First-principles data

According to r2SCAN, the (311) surface of cubic holmium dodecaboride (HoB12) (Fm-3m) has a surface energy σ of 3.0 J/m2.